Simulation summary

Ti3AlC(001)/monoclinic HfO2(001)/Ti3AlC(001), Al atom (bonded to 1 O at 1.90 Å and 5 Ti at 2.76 to 3.14 Å; 2.7 Å from the defect's centre; in the electrode's outer plane) at a Ti vacancy (in the electrode's outer plane) in a stack by PBEsol ΔSCF on r²SCAN geometries (remark: atoms' shifts narrowly missed their lab check; one small model of the interface; atoms move off their sites; the stack's own moments are left out) → Fermi-level-referenced Al 2p binding energy (calibrated with one measured line) 73.23 eV
amorphous Al2O3 between Mo(110) electrodes, Al atom (bonded to 6 O at 1.85 to 2.09 Å; 3.0 Å into the amorphous Al2O3 from the electrode's outer plane) in a stack by PBEsol ΔSCF on r²SCAN geometries (remark: atoms' shifts narrowly missed their lab check; one small model of the interface; the stack has a lower, rebuilt form; the oxide's binding energies are probably too high) → Fermi-level-referenced Al 2p binding energy (calibrated with one measured line) 74.96 eV
a-Al2O3 between two TaN(001) contacts, Al atom (bonded to 5 O at 1.84 to 2.15 Å and 1 N at 2.00 Å; 1.9 Å into the amorphous Al2O3 from the electrode's outer plane) in a stack by PBEsol ΔSCF on r²SCAN geometries (remark: atoms' shifts narrowly missed their lab check; one small model of the interface; the stack has a lower, rebuilt form; the oxide's binding energies are probably too high) → Fermi-level-referenced Al 2p binding energy (calibrated with one measured line) 75.16 eV
HfO2/SiO2 bilayer on (001)-oriented Si0.75Ge0.25 epitaxially strained to the Si lattice, added Al atom (bonded to 1 O at 1.70 Å, 1 Si at 2.37 Å and 1 Ge at 2.39 Å; 0.7 Å into the Si0.75Ge0.25 from the Si0.75Ge0.25/SiO2 interface at the channel's upper face) at a Si dangling bond (backed by one Ge, one O and one Si) with Al in place of the Si (charge 0; 0.7 Å into the Si0.75Ge0.25 from the Si0.75Ge0.25/SiO2 interface at the channel's upper face) in a stack by HSE06 ΔSCF (remark: atoms' shifts narrowly missed their lab check; one small model of the interface; the alloy is an ordered stand-in) → Al 2p core-level energy below the Si0.75Ge0.25 valence band maximum, with one-point calibration to experiment 73.48 eV
TiN(001)/a-Al2O3/TiN(001) stack with 5.2 extra O atoms per nm², Al atom (bonded to 3 O at 1.75 to 1.86 Å and 1 N at 1.83 Å; bonded to the added N; 2.9 Å into the amorphous Al2O3 from the electrode's outer plane) at N on O's site (1.9 Å into the amorphous Al2O3 from the electrode's outer plane) in a stack by PBEsol ΔSCF on r²SCAN geometries (remark: atoms' shifts narrowly missed their lab check; one small model of the interface; the stack has a lower, rebuilt form; the oxide's binding energies are probably too high) → Fermi-level-referenced Al 2p binding energy (calibrated with one measured line) 73.65 eV